DFT results

## monoclinic CaLa2IrO6 (calcium lanthanum iridium oxide) [P2_1/c]
DFT-r2SCAN results
total magnetic moment per atom: 0.10 μB/atom